DFT results

Compound, Case, Method, Remark, Surface energy [J/m²]
the (001) surface of α-PbO2-type (Pbcn) GeO2, "with water at a chemical potential of -1.0 eV from a free molecule's energy at 0 K, lowest termination found", r2SCAN+rVV10, this method missed its lab check, 1.05